First-principles data

We ran HSE06//r²SCAN+rVV10 on a single Pt adatom on Si(100)-(2×1), with one Cl on each dimer atom (remark: the same calculation in r2SCAN+rVV10 missed its lab check on barriers; the adatom is metastable, as it's lower once it enters or rearranges the surface; it may sink or react before it hops) and found that its surface migration energy by the hopping mechanism, easiest direction is 0.343 eV and its activation energy for surface diffusion by hopping, second-lowest-barrier direction is 0.979 eV. When a single Au atom adsorbed on monolayer WS2 is calculated with r²SCAN+rVV10 (remark: this method missed its lab check on barriers), the surface migration energy by the hopping mechanism, easiest direction is 0.102 eV.